Calculated properties

1. tetragonal hafnium titanate (HfTiO₄) (P-42₁m), ε_[100] = -1%, uniaxial: rev-vdW-DF2 (remark: doubtful) CBM effective mass 4.12 m_0
2. tetragonal lead(II) fluoride (PbF₂) (P4₁2₁2): r²SCAN CBM effective mass 0.71 m_0
3. orthorhombic Al₂SeS (Pmn2₁): LDA (remark: doubtful) CBM effective mass 0.88 m_0
4. Sc2InGaS6 (R3): LDA (remark: doubtful) CBM effective mass 0.41 m_0
5. GeSn₂S₃Se₃, two-dimensional crystal: MS2 CBM effective mass 0.33 m_0
6. tetragonal Pb₂SnZrO₆ (P4/mmm): PBE CBM effective mass 0.31 m_0
7. MgScGaO4 (R3m), +1.5% uniaxial strain along [0001]: TPSS CBM effective mass 0.40 m_0
8. rhombohedral GaIn₆P₇ (R3m), (0001) in-plane biaxial strain of -1.6%: PBEsol CBM effective mass 0.06 m_0
9. orthorhombic WMo₃S₈ (Pmm2): r2SCAN+D3(BJ)-ATM+SOC (remark: doubtful) CBM effective mass 0.72 m_0
10. monoclinic Sr₂SO₅ (C2/m): PBEsol CBM effective mass 0.51 m_0
11. Pb3Sn2Se2Te3 (I4mm): PBE (remark: doubtful: the gap is so narrow that the bands may be inverted) CBM effective mass 0.24 m_0
12. rhombohedral CdZn₂Sc₂O₆ (R3m): r²SCAN CBM effective mass 0.38 m_0